DFT results

the aqueous cleavage of the Si-N bond of Si(NH2)2F-NHSiH3 (a cluster model of silicon nitride) by HF2⁻ with NH4⁺, 3 further explicit waters, etchant at 1 mol/L, its parts already together, associative path | r2SCAN-D4/SMD//B3LYP-D4 (remark: this method missed its lab check) | free energy of the product complex with respect to the isolated reactants at 25 °C: -110.3 kJ mol⁻¹